Calculated properties

hexagonal ZrS2 (zirconium disulfide) (space group P63/mmc)
functional: PBE+D3(BJ)
lattice parameter a: 3.536 Å
c-axis lattice parameter: 11.89 Å
volumetric mass density: 4.006 g/cm³
mean distance to the closest neighbouring atom: 2.572 Å
average spacing between adjacent layers: 5.945 Å
observed: ZrS2 (C6 (CdI2 type), P-3m1): density 3.87 g/cm³ (298 K)

orthorhombic Na2K3Cl5 (space group Immm), (100) face, 4.2 Å film
functional: DFT-PBEsol
computed bandgap energy: 4.80 eV

orthorhombic GaNi2As (space group Pmn21)
functional: PET-OMat-S (machine-learned potential)
formation energy from the elements: -0.32 eV/atom

B2 CoBe
functional: PBE+rVV10L
net spin moment: 0.18 μB/atom